Computed values

DFT (r2SCAN) predicts that Y<sub>3</sub>PdCu<sub>2</sub> (Cmmm) has a lightness (L*) of 72, an a* value of 1, a CIE b* of 15 and a metric chroma C*<sub>ab</sub> of 15.
DFT (r2SCAN) predicts that TiNbB<sub>4</sub> (Immm) has a reflectance at a wavelength of 450 nm of 47 %, a reflectance at a wavelength of 550 nm of 51 %, a reflectance at a wavelength of 633 nm of 59 % and a reflectance at a wavelength of 650 nm of 60 %.
DFT (r2SCAN) gives Ni<sub>2</sub>RhPdGe<sub>2</sub> (P4mm) a shear elastic modulus of 62.5 GPa, a tensile modulus of 169 GPa, a Poisson coefficient of 0.36, a ρ of 9.92 g/cm3, an inverse volume compressibility of 195 GPa and an elastic anisotropy (universal index) of 0.93.
DFT (r2SCAN) predicts that Rb<sub>2</sub>KNpO<sub>5</sub> (Immm) has a size of the K NMR quadrupolar coupling C<sub>Q</sub> of 4.01 MHz, a highest pure quadrupole resonance frequency of potassium of 2.00 MHz, an electric field gradient V<sub>zz</sub> at Np of -48.2 ×10²¹ V/m² and a neptunium electric field gradient (EFG) asymmetry parameter of 0.08.
DFT (r2SCAN) predicts that Zr<sub>2</sub>PdAl<sub>6</sub> (P-3m1) has an average Bader charge of Zr of 1.26 e, an average Bader charge of Pd of -2.75 e and an average Bader charge of Al of 0.04 e.
DFT (r2SCAN) predicts that BaSr2Sc2O6 (I4/mmm) has a d<sub>NN</sub>(Sc–O) of 1.93 Å, a d<sub>NN</sub>(Sr–O) of 2.41 Å and a d<sub>NN</sub>(Ba–O) of 2.76 Å.
DFT (r2SCAN) predicts that Ba<sub>3</sub>Au<sub>4</sub>Zn<sub>2</sub>In<sub>2</sub> (P-3m1) has a formation energy per atom of -0.57 eV/atom.
DFT (r2SCAN) predicts that YScMg<sub>6</sub> (P-6m2) has a formation energy per atom of -0.05 eV/atom.